Computed values

monoclinic InGaB₂As₃Sb (Cm) was studied in HSE06 (remark: doubtful), where its calculated band gap equals 0.28 eV.

Within PBEsol on HSE06 bands + spin-orbit coupling, hexagonal ordered Mg₀.₅Zn₀.₅O (P6̄m2) (pressurized to 2 GPa) is found to have an electron mobility at 300 K (mean over directions) of 237.6 cm²/(V s), an electron mobility at 300 K (in the basal plane) of 249.8 cm²/(V s) and an electron mobility at 300 K (along c) of 213.2 cm²/(V s).

Within HSE06+BSE, monoclinic AlBN₂ (Cm) (+1% (010) biaxial strain, out-of-plane dimension fixed) is found to have a binding energy of the lowest direct exciton of 0.600 eV and a refractive index at 589 nm with excitons of 2.303.

monoclinic PbSn₂ZnTe₄ (C2/m) was studied in r²SCAN, where its density of states within about 0.2 eV of the Fermi level equals 0.115 states/eV per atom.

Within LDA, Rb2LiAgThO4 (Cm) is found to have a volume of 16.6 Å³/atom.

tetragonal Sn₃Ge₂C (I4̄m2) (under uniaxial strain of +2% in the [001] direction, other dimensions fixed) was studied in r²SCAN (remark: without LO-TO splitting), where its highest zone-center phonon equals 446 cm-1.

tetragonal ordered Mg₀.₅Cd₀.₅S (P4̄m2) (-3.6% isotropic strain within the (001) plane) was studied in B3LYP, where its calculated band gap equals 3.43 eV.

hexagonal PbZnSSe (P6₃mc) was studied in r²SCAN+rVV10, where its lowest optical phonon at the zone centre (negative if imaginary) equals 19.63 cm⁻¹.